First-principles data

CaZrRh [P4/nmm] / r2SCAN / bulk modulus B0: 65 GPa
MgTiIr2 [Fm-3m] / r2SCAN / bulk modulus B0: 215 GPa
cubic HfAgAuIn [F-43m, #216] / r2SCAN / bulk modulus B0: 134 GPa
Ti3NbN4 [Pm-3m] / r2SCAN / bulk modulus B0: 305 GPa